Computed values

*RuOF4 + *B → *RuOF3 + *BF on Ru(0001); harmonic transition-state theory on r²SCAN+rVV10//rev-vdW-DF2 (remark: the same calculation in rev-vdW-DF2 missed its lab check on barriers; a lower path, on which other bonds change too, may exist); log10 of the forward rate constant in s⁻¹ (200 °C, per site at unit coverages): 1.1; log10 of the forward rate constant in s⁻¹ (300 °C, per site at unit coverages): 3.2; log10 of the forward rate constant in s⁻¹ (400 °C, per site at unit coverages): 4.7; log10 of the backward rate constant in s⁻¹ (300 °C, per site at unit coverages): -12.0